Computed values

| compound | symmetry | system | method | remark | result |
|---|---|---|---|---|---|
| Al7P4Sb3 | No. 160 | - | rev-vdW-DF2 | - | computed E_gap 0.28 eV |
| MgLaAgAu | No. 160 | - | GGA-PBEsol | - | product of resistivity and electron mean free path, averaged over directions 11.84 10⁻¹⁶ Ω m²; resistivity–mean free path product in the basal plane 9.931 10⁻¹⁶ Ω m²; Poisson's ratio (Voigt–Reuss–Hill average) 0.330; polycrystalline P-wave velocity 3.466 km/s; polycrystalline shear wave velocity 1.745 km/s; θ_D from the mean sound velocity 205.3 K |
| Cs4SiGeS6 | No. 8 | - | r²SCAN | - | static dielectric constant ε_0 7.3 |
| TiGeO4 | No. 119 | - | r²SCAN | - | frequency of the highest optical mode at Γ in the computed cell 833.4 cm-1; enthalpy of mixing ΔH_mix from the I41/amd end members TiO2 and GeO2 14.78 meV/atom |
| TaSn | P213 | - | r²SCAN | - | mean atomic volume 19.9 Å3/atom |
| AgSc2BiSe2 | No. 119 | - | r²SCAN | - | a 4.483 Å; lattice parameter c 18.22 Å; density 5.121 g cm⁻³; mean distance to the closest neighbouring atom 2.650 Å; mean bond length at the Bi site for 4-fold coordination 2.881 Å |
| In2Ga2AsSb3 | No. 25 | -2% biaxial strain in the (100) plane | r²SCAN | - | distance from Ga to its farthest first-shell neighbor 2.659 Å; (100) out-of-plane strain 1.569 % |
| SrY3Si4 | No. 8 | - | PET-OMAD-S (machine-learned potential) | - | G_VRH 52.19 GPa; E_VRH 127.7 GPa; frequency of the highest optical mode at Γ in the computed cell 357.7 cm-1; enthalpy of mixing ΔH_mix from the Cmcm end members YSi and SrSi 61.65 meV/atom; Poisson's ratio (Voigt–Reuss–Hill average) 0.223; polycrystalline P-wave velocity 5.783 km/s |
| NaLuRuH6 | No. 216 | +2.25% shear strain between [110] and [001] | AM05 | - | energy relative to the unstrained structure 0.736 meV/atom; stress in shear 1.157 GPa |
| SrMg3La2 | No. 123 | - | GGA-PBEsol | - | formation energy from the elements -0.08 eV atom⁻¹ |
| InAlN2 | P3m1 | - | PET-MAD-S 1.6 (machine-learned potential) | - | average κ_L at 300 K 98.36 W/mK; 300 K lattice thermal conductivity (LTC) transverse to the c axis 107.1 W/mK; κ_L along the c axis at 300 K 80.95 W/mK; direction-averaged lattice contribution to the thermal conductivity at 300 K with every element isotopically pure 99.48 W/mK |
| Hf2RuN3 | Immm | - | HISS | - | density of states N(E) averaged over approximately E_F ± 0.2 eV 0.180 states/eV per atom |
| LaGa3Al | No. 107 | - | AM05+SOC | - | density of states N(E) averaged over approximately E_F ± 0.2 eV 0.377 states/eV per atom |
| Sr3TiAl2O9 | No. 164 | +1% biaxial strain in the (0001) plane | HSE06 | - | density of states N(E) averaged over approximately E_F ± 0.4 eV 0.406 states/eV per atom; energy relative to the unstrained structure 2.443 meV/atom; mean in-plane stress σ_∥ (positive = tensile) 3.400 GPa |
| Al2GaP3 | R3 | - | HSE06 | - | computed E_gap 2.41 eV |
| HfAuCu4 | F-43m | - | WC | - | lowest q = 0 optical phonon frequency ν_opt (minus sign if imaginary) 105.1 cm-1 |
| Sr4Pt | No. 10 | - | GGA-PBEsol | - | mean distance between the Sr site and its first-shell neighbors 2.944 Å |
| PdRh2 | No. 139 | - | GGA-PBEsol | - | room-temperature resistivity 9.6 uOhm cm |
| Zr2PtPdGa2 | P-6m2 | - | mBEEF | - | mean atomic volume 16.9 Å3/atom |
| Cs3Br2I | No. 164 | - | TASK | doubtful | hole eff. mass (directional harmonic avg.) 4.025 m_0 |
| CoZrF6 | No. 148 | at 3 GPa | r²SCAN | - | max. atomic spin moment m_s 2.697 μB |
| InAlP2 | P-4m2 | at 1.5 GPa | r²SCAN | - | lowest q = 0 optical phonon frequency ν_opt (minus sign if imaginary) 62.29 cm-1 |
| RhInBr6 | C2 | - | r²SCAN | doubtful: it includes the strain energy of another functional's geometry | formation energy from the elements -0.94 eV atom⁻¹ |
| Cu2CdSiSe2Te2 | No. 5 | - | LDA | - | mean atomic volume 23.9 Å3/atom |